Calculated properties

TaNb2Pd6Al3 (space group Cmmm) was studied in HISS+SOC, where its density of states within about 0.4 eV of the Fermi level equals 0.453 states/eV per atom and its energy of mixing from NbPd2Al and TaPd2Al in the P4/mmm structure equals -2.384 meV/atom.

Within r²SCAN, YNi2GeP (space group I4mm) is found to have a volume of 14.9 Å³/atom.

In the lab, CaF2 (Fm-3m) shows a band gap of 12.1 eV (bulk). calcium difluoride (space group P4_2/mnm) was studied in LDA, where its calculated band gap equals 6.67 eV.

Within r²SCAN, HgInAlTe4 (space group I-4) is found to have a lowest optical phonon at the zone centre (negative if imaginary) of 39.77 cm⁻¹, a mean lattice thermal conductivity at 300 K of 1.701 W/(m K), a lattice thermal conductivity across the c axis at 300 K of 1.669 W/(m K), a lattice thermal conductivity along the c axis at 300 K of 1.765 W/(m K) and a mean lattice thermal conductivity at 300 K with a single isotope of each element of 1.712 W/(m K).

Within r2SCAN-L, ZrNbSiC (space group P-6m2) is found to have a density of states within about 0.2 eV of the Fermi level of 0.466 states/eV per atom.

CuLi (space group Pm-3m) was studied in r²SCAN (remark: doubtful; without LO-TO splitting), where its top optical phonon equals 392 cm-1.

V3Te (space group Pm-3n) was studied in PET-OMAD-S (machine-learned potential), where its shear modulus (Hill average) equals 108.7 GPa, its Young's modulus (Hill average) equals 272.2 GPa, its elastic constant C11 equals 357.4 GPa, its elastic constant C12 equals 96.08 GPa, its elastic constant C44 equals 96.10 GPa and its Poisson's ratio (Hill average) equals 0.252.

Within PBEsol, TiRh2Li (space group P4/mmm) is found to have a lowest optical phonon at the zone centre (negative if imaginary) of 132.9 cm⁻¹, a resistivity from phonons at 300 K (in the basal plane) of 6.553 μΩ cm, a resistivity from phonons at 300 K (along c) of 6.167 μΩ cm, an electron-phonon coupling constant λ of 0.176 and an electrons' mean free path at 300 K of 17.77 nm.

In the lab, NbNi3 (I4/mmm) shows a = 3.624, c = 7.406 Å (γ'' (body-centred tetragonal)). D022 NbNi3 was studied in r²SCAN, where its lattice constant a equals 3.607 Å, its lattice constant c equals 7.412 Å, its density equals 9.264 g/cm³, its mean distance to the nearest neighbour equals 2.550 Å and its mean distance from Nb to its 12 nearest neighbours equals 2.574 Å.

Within r2SCAN+D3(BJ), ScSb3Se2Te4 (space group Pm) is found to have a lattice constant a of 7.310 Å, a lattice constant b of 4.127 Å, a lattice constant c of 10.44 Å, a density of 5.855 g/cm³, a mean distance to the nearest neighbour of 2.813 Å and a β of the conventional cell of 103.8 °.

Within r2SCAN+D3(BJ), Sr6CuN (space group C2/m) is found to have an energy of formation of -0.20 eV/atom.

CuZr2N (space group R-3m) was studied in PBEsol, where its bulk modulus equals 156 GPa.

LaAg2InO4 (space group P-3m1) was studied in r²SCAN, where its density equals 6.435 g/cm³, its mean distance to the nearest neighbour equals 2.123 Å, its lattice constant a equals 3.567 Å, its lattice constant c equals 12.50 Å and its mean distance from the La site to its 6 nearest neighbours equals 2.376 Å.

Sn4PbS2Se3 (space group Imm2) was studied in PET-OMat-S (machine-learned potential), where its highest zone-centre vibration of the computed cell equals 190.7 cm⁻¹.

HgZnSe2 (space group R3m) was studied in MS-B86bl, where its energy of formation equals -0.38 eV/atom.

Within HSE06, CoPd3Si8 (space group Cmmm) is found to have an elastic Debye temperature of 325.7 K.

Within MACE-MPA-0 (machine-learned potential), Zr4AuCu (space group Cmmm) is found to have a bulk modulus of 118 GPa.

Within r2SCAN+D3(BJ)-ATM, In2SbAlAs4 (space group R3m) (remark: doubtful: it includes the strain energy of another functional's geometry) is found to have an energy of formation of -0.15 eV/atom.

Mo2RhIr (space group Pmmm) was studied in HISS, where its calculated band gap equals 0.00 eV.

Within SevenNet-0 (machine-learned potential), TaNbC (space group P31m) is found to have an energy of formation of -0.55 eV/atom.

Within MACE-MPA-0 (machine-learned potential), SiGe3O8 (space group P-4) (-1.2% biaxial strain in the (001) plane) (remark: without LO-TO splitting) is found to have a top optical phonon of 988 cm-1.

Measurements on unstrained ZnS (F-43m) find a thermal conductivity of 27 W/(m K) (m-ZnS grade). Measurements on unstrained ZnS (phase not stated) find a thermal conductivity of 27 W/(m K) (polycrystal, CVD, multispectral grade). Measurements on unstrained ZnS (wurtzite, P63mc) find a thermal conductivity of 27 W/(m K) (in the basal plane). wurtzite zinc(II) sulfide (+1.5% uniaxial strain along [1-100]) was studied in PET-OMat-S (machine-learned potential), where its mean lattice thermal conductivity at 300 K equals 29.74 W/(m K), its lattice thermal conductivity across the c axis at 300 K equals 29.94 W/(m K), its lattice thermal conductivity along the c axis at 300 K equals 29.34 W/(m K) and its mean lattice thermal conductivity at 300 K with a single isotope of each element equals 32.16 W/(m K).

In the lab, YTaO4 (phase not stated) shows an optical gap of 5.2 eV (luminescence excitation spectrum). Within HSE06, yttrium orthotantalate (space group I-4m2) is found to have a calculated band gap of 4.09 eV.

Within PET-OMat-S (machine-learned potential), Cu10CoNi (space group I4/mmm) is found to have a bulk modulus of 151 GPa.